First-principles data

P impurity at the bcc W Σ5 (310)[001] symmetric tilt GB, interstitial, 1.26 solute atoms per nm² / r2SCAN + Landauer transport (remark: this method missed its lab check on pure metals' clean boundaries; may not be converged) / change in specific resistance relative to the clean grain boundary 0.050 fΩ m² / AR 1.18 fΩ m² / mean electron reflectivity 50.7 % / ballistic Landauer conductance per unit area 0.4292 ×10¹⁵ S/m²
bixbyite diindium trioxide, iridium atom occupying an indium lattice site (IrIn), charge +2, spin 1, on the In site with 6 O at a mean 2.18 Å, about Ci symmetry, nucleus: In with 6 O at 2.10 to 2.41 Å, 3.39 Å from the atom with the most spin, mean of 2 alike / HSE06 (remark: the isotropic part lacks core polarization) / principal ¹¹⁵In hyperfine coupling constant of smallest magnitude 31.8 MHz / principal ¹¹⁵In hyperfine coupling constant of intermediate magnitude 33.4 MHz / ¹¹⁵In hyperfine A-tensor eigenvalue with the largest absolute value 44.8 MHz
amorphous ternary oxide containing gallium and zinc in a mole ratio of 1 to 2, O atom (bonded to 2 Ga and 2 Zn; 3.10 Å from the defect) at interstitial H (charge -1; as a hydroxyl; nearest metals Zn at 2.5 Å, Zn at 2.6 Å, Ga at 2.7 Å, Zn at 2.7 Å and Ga at 2.7 Å) / LAK on r2SCAN geometries (remark: such values missed their lab check; a learned potential made the glass; metals trap two of the electrons, and in HSE06 such forms are almost never as stable as charge +1; includes a lasting rearrangement of the glass) / C_Q(¹⁷O) 3.93 MHz
amorphous ternary oxide containing indium and zinc in a mole ratio of 1 to 1, In atom (bonded to 5 O; 3.07 Å from the defect) at interstitial H (charge +1; as a hydroxyl; nearest metals Zn at 2.5 Å, Zn at 2.6 Å, Zn at 2.6 Å, In at 2.6 Å and In at 2.8 Å) / HSE06 on r2SCAN geometries (remark: such values missed their lab check, which had only other elements; a learned potential made the glass) / ¹¹⁵In C_Q 230 MHz
molybdenum (space group Im-3m), pair of H atoms occupying interstitial sites, 108-site supercell, 2.75 Å apart, sharing 1 host neighbour, each H beside 4 Mo / RPBE on rescaled r2SCAN geometries (remark: not checked against measurements) / pair binding energy (positive when binding is favorable) 0.009 eV
diamond(111) surface whose top C atoms each carry one H, ordered monolayer of the alkyne C6H10 (C-H* + R-C≡CH → C-CH=CHR*, R = butyl), 4.56 molecules per nm², 1 per cell / optB88-vdW on rev-vdW-DF2 geometries (remark: this kind of calculation missed its lab check; such changes were mostly too negative) / ΔWF upon coating (vacuum-level offset, band bending not included) -0.47 eV
amorphous mixed oxide of indium, gallium and zinc in the atomic proportions 5:1:6, 17 O atoms (those within 4 Å of the defect) at an O vacancy with one H 3.2 Å away (charge -1; as H on metal; the missing O was bonded to 1 In, 1 Ga and 1 Zn; the metals nearest to the vacant site are In at 1.7 Å, In at 2.0 Å, In at 2.3 Å, Zn at 2.3 Å and Zn at 3.7 Å) / r2SCAN (remark: not checked against measurements; a learned potential made the glass; the structure isn't a minimum in HSE06; metals trap two of the electrons, and in HSE06 such forms are almost never as stable as charge +1; without the cell's charged background, about 0.2 eV higher per unit of positive charge) / mean initial-state O 1s core-level shift (CLS) in binding energy vs. the same atoms without the defect -0.04 eV
ruthenium monosilicide (space group Pm-3m), in shear on (123) along [11-1], other stresses relaxed / RPBE / shear component of the Cauchy stress at an imposed shear strain of 1.4% 1.58 GPa / shear component of the Cauchy stress at an imposed shear strain of 3.5% 4.01 GPa / shear component of the Cauchy stress at an imposed shear strain of 7% 7.98 GPa / shear component of the Cauchy stress at an imposed shear strain of 10.5% 11.5 GPa
Ge(100)-(2×1):H with one H per dimer atom, etch step (*Ge)2GeCl2 → the surface without it + GeCl2(g) (GeCl2 leaving; once the site has reacted with 1 HCl), 1.28 nm² cell / rev-vdW-DF2//r2SCAN+rVV10 (remark: r2SCAN+rVV10 missed its lab check on desorption) / reaction energy for infinitely separated products 1.96 eV / desorption energy E_des of the volatile product 0.57 eV
titanium (space group P6_3/mmc), free-standing (10-11) nanofilm (thickness 1.78 nm), 16 atomic layers, both faces Ti-terminated and cut 0.37 Å above the next layer / RPBE on rescaled r2SCAN geometries (remark: not checked against measurements) / excess energy with respect to bulk at 0 K 0.218 eV atom⁻¹ / excess energy per unit nominal surface area at 0 K 1.76 J/m2
CFO on the (100) surface of rhodium / RPBE//rev-vdW-DF2 (remark: the same calculation in rev-vdW-DF2 missed its lab check) / E_form using H2O, CH4, HF and H2 gases as references 2.13 eV
amorphous HfO2 with 6.7 F atoms/nm², surface Hf atom (bonded to 7 O, and to F of the adsorbate; 3.8 Å below the adsorbate-free surface's top heavy atom) beside intact adsorbed BF3, coverage 0.84 per nm² / r2SCAN+rVV10 (remark: one small patch, and a learned potential made the glass; the surface is metastable, as it has a lower form) / shortest Hf-O bond distance 2.07 Å / longest Hf-O bond distance 2.38 Å / hafnium–fluorine bond distance to the adsorbate 2.38 Å
CO2 on Al/Co-terminated CoAl(110) in the presence of preadsorbed CO (6.6 × 10¹⁴ cm⁻²), 0.91 nm² cell / rev-vdW-DF2 (remark: the layer rearranges into a higher form than its reference, and a lower one may exist) / q_ads (Bader) -1.48 e / ΔΦ (after minus before adsorption) 0.29 eV / upper end of the adsorbate's harmonic vibrational spectrum 1247 cm-1
α-quartz silicon(IV) oxide (space group P3_221), copper-carbon pair (Cu_i–C_O), charge +2, spin 1/2, about C1 symmetry, nucleus: O with 2 Si at 1.68 to 1.69 Å and 1 Cu at 1.86 Å, 2.54 Å from the atom with the most spin / r2SCAN on HSE06 geometries (remark: may be spin-contaminated) / C_Q(¹⁷O) 5.79 MHz / spin-up minus spin-down electron count in the atom's Voronoi cell -0.009 electrons
alpha-aluminum(III) oxide, carbon atom occupying an aluminum lattice site (CAl), net spin 2 μB at charge +3 and 1 μB at charge +2 / DD-r2SCAN (remark: such values missed their lab check) / lattice relaxation energy in charge state +3, starting from the relaxed structure of charge state +2 1.52 eV / Huang–Rhys factor S for relaxation in charge state +3 from the geometry of charge state +2 23 / effective vibrational energy ħΩ of the charge +3 state along the +3/+2 configuration coordinate 59 meV / lattice relaxation energy in charge state +2, starting from the relaxed structure of charge state +3 1.63 eV / Huang–Rhys factor S for relaxation in charge state +2 from the geometry of charge state +3 23 / effective vibrational energy ħΩ of the charge +2 state along the +3/+2 configuration coordinate 64 meV
SiCl(CH3)3(a) → SiCl(CH3)2(a) + CH3(a) on the copper (111) surface / r2SCAN+rVV10//rev-vdW-DF2 (remark: the same calculation in rev-vdW-DF2 missed its lab check; a lower path, on which other bonds change too, may exist; only an estimate, as no saddle converged) / energy barrier for the surface reaction from the adsorbed initial state 1.26 eV / E_TS relative to the gas-phase reactant 0.68 eV
indium monophosphide, hydrogen-boron pair (H_i–B_In), charge 0, spin 1/2, about C3v symmetry, nucleus: P with 1 H at 1.94 Å and 3 In at 2.54 Å, with the most spin / HSE06 (remark: this charge is never the stable one; the isotropic part lacks core polarization) / ³¹P isotropic hyperfine interaction a_iso 452 MHz / anisotropic part of the ³¹P hyperfine tensor, (A∥ − a_iso)/2 198 MHz
gallium monoarsenide, chromium atom occupying a gallium lattice site (CrGa), charge -1, spin 2, about Cs symmetry, nucleus: Cr with 4 As at 2.48 to 2.51 Å, part of the defect and with the most spin / PBEsol on HSE06 geometries / spin-up minus spin-down electron count in the atom's Voronoi cell 3.704 electrons
polar orthorhombic (Pca21) HfO2 with La on 12.5% of the cation sites and F on 6.25% of the anion sites, stress-free, one quasi-random Hf28La4O60F4 cell, single domain, axis 1 the long one and 3 along the polarization as counted from fluorite / HSE06 (remark: not checked against measurements) / elastic constant C11 302 GPa / elastic constant C22 359 GPa / elastic constant C33 369 GPa / elastic constant C23 131 GPa / elastic constant C13 99 GPa / elastic constant C12 120 GPa
the reaction Al(CH3CH(CH2)CH3)* + H* → Al* + CH3CH(CH3)CH3* on Al/Ru-terminated RuAl(110) / r2SCAN+rVV10//rev-vdW-DF2 (remark: this method puts whole depositions too far uphill; the slab's lower magnetic state isn't used) / reaction energy at infinite separation of the adsorbed species 0.42 eV
the reaction 5 Ti(N(CH3)2)4(g) + 3 SiH3N(CH3)2(g) → Ti5Si3(s) + 23 CH3NCH2(g) + 16 H2(g) / optB88-vdW//rev-vdW-DF2 (remark: this method missed its lab check, putting depositions too far uphill) / electronic energy of reaction 31.81 eV / reaction free energy at 200 °C with each gas at 1 bar 7.43 eV / reaction free energy at 300 °C with each gas at 1 bar 3.20 eV / reaction free energy at 400 °C with each gas at 1 bar -1.07 eV
adsorbate-free AlN(10-10), ordered monolayer of the thiol C4H10S (R-SH → RS* + H*, R = butyl, H* on a surface anion), 3.24 molecules per nm², 1 per cell / optB88-vdW on rev-vdW-DF2 geometries (remark: this kind of calculation missed its lab check; such changes were mostly too negative) / ΔWF upon coating (vacuum-level offset, band bending not included) -0.92 eV
titanium(III) nitride (space group Fm-3m), iridium atom occupying a titanium lattice site (IrTi) / RPBE on r2SCAN geometries (remark: not checked against measurements) / dissolution energy of Ir with elemental bulk Ir and Ti as reference states 6.34 eV
gold (space group Fm-3m), Al substituting for Au at the (111) coherent twin boundary / RPBE on rescaled r2SCAN geometries (VASP) (remark: not checked against measurements) / segregation energy at the site closest to the fault plane (negative = bound) -0.017 eV